Computed values

Sn2PtS6 [P-3m1]; LDA (remark: doubtful: it includes the strain energy of another functional's geometry); formation energy from the elements: -0.50 eV per atom
ordered GaAs0.375Sb0.625 [P3m1]; r2SCAN; unit-cell parameter a: 4.208 Å; lattice constant c: 27.75 Å; calculated density: 5.430 g/cm3; average nearest-neighbor distance: 2.550 Å
V2Nb2CN [P3m1]; MACE-MPA-0 (machine-learned potential) (remark: without LO-TO splitting); maximum zone-center phonon frequency (no LO-TO splitting): 557 cm⁻¹
ZnNi5 [Cmmm], under uniaxial strain of +1.5% in the [100] direction; PBEsol; density of electronic states g(E) within roughly 0.2 eV on either side of the Fermi level: 1.252 states/eV per atom; near-EF spin polarization: -59.65 %; largest local spin magnetic moment μ_spin: 0.438 μB; strain energy: 1.212 meV per atom; applied uniaxial stress (σ > 0 for tension): 2.340 GPa
SrIr2Si2 [I4/mmm], under uniaxial strain of -3% in the [100] direction; HSE06; density of electronic states g(E) within roughly 0.2 eV on either side of the Fermi level: 0.207 states/eV per atom
SnBr2 [Pnma], -1.5% uniaxial strain along [001]; GW (G₀W₀@r²SCAN); calculated Eg^dir: 3.622 eV; vs measured: unstrained SnBr2 (Pnma): band gap 3.4 eV
Pb3Ag2Zn2P4 [P-3m1]; v2-sregTM; density of electronic states g(E) within roughly 0.4 eV on either side of the Fermi level: 0.166 states/eV per atom
Sc2IrCoGa4 [Amm2]; LDA (remark: doubtful: it includes the strain energy of another functional's geometry); formation energy from the elements: -0.67 eV per atom
TiSiO4 [P21]; GAM (remark: doubtful); directionally averaged hole effective mass (harmonic mean): 2.524 m₀
MnIr3O8 [R-3m], +2% uniaxial strain along [11-20], other dimensions held; rev-vdW-DF2; calculated Eg: 0.00 eV
LaAuSe2 [Pc]; r2SCAN; calculated density: 6.485 g/cm3; average nearest-neighbor distance: 2.689 Å; unit-cell parameter a: 4.628 Å; lattice constant c: 7.396 Å; angle between the a and c axes of the conventional cell: 128.0 degrees; mean first-shell distance at the Se site: 2.810 Å
ScBiIn2O6 [P-6m2], using the YBiIn2O6 cell parameters; r2SCAN; CBM effective mass: 0.50 m₀
Ag3NbSe3Te [R3m]; DD-RSH-CAM; E_onset (α = 10 μm⁻¹): 3.187 eV; R at 589 nm: 19.92 %; RI at 589 nm: 2.612; optical constant k at λ = 589 nm: 0.000; RI at 193 nm: 1.524; optical constant k at λ = 193 nm: 1.226
ordered PbS0.5Te0.5 [C2/m]; RPA@r²SCAN (remark: doubtful: differences from other cells or methods may come from unequal k-meshes, smearings or other settings); total energy with respect to the I41/amd-ordered phase: -54.62 meV per atom
SiN2 [Pa-3], under biaxial strain of +2.4% in the (001) plane; r2SCAN; calculated Eg^dir: 6.095 eV
alpha-AlH3, external pressure of 5 GPa; r2SCAN; directionally averaged hole effective mass (harmonic mean): 1.101 m₀
Ti3MoAl2 [P-3m1], +1.5% uniaxial strain along [0001]; LDA (remark: doubtful: the average over energy may be far from the value at the Fermi level itself, and can even change the other way); density of electronic states g(E) within roughly 0.2 eV on either side of the Fermi level: 0.495 states/eV per atom
ordered Ca2Sn0.75Ge0.25P2 [P1]; r2SCAN; directionally averaged hole effective mass (harmonic mean): 0.781 m₀
PF3 [P63], at 3 GPa; LDA; CBM effective mass: 1.74 m₀
ZrAgSi [I4/mmm]; WC; density of electronic states g(E) within roughly 0.2 eV on either side of the Fermi level: 0.284 states/eV per atom
ordered CdSe0.5S0.5 [Pmc21]; HSE06; atomic volume: 27.2 Å3/atom
Sr2Y4Au4ZnAgIn6 [Imm2]; PBEsol; density of electronic states g(E) within roughly 0.4 eV on either side of the Fermi level: 0.403 states/eV per atom
Ca3RhCu [P21/m], under biaxial strain of -0.8% in the (100) plane; PBEsol; atomic volume: 23.5 Å3/atom
Ba3Be3As2PH3 [R3], +1.6% biaxial strain in the (10-10) plane; PBEsol; strain energy: 3.196 meV per atom; mean in-plane normal stress in the tension-positive convention: 1.991 GPa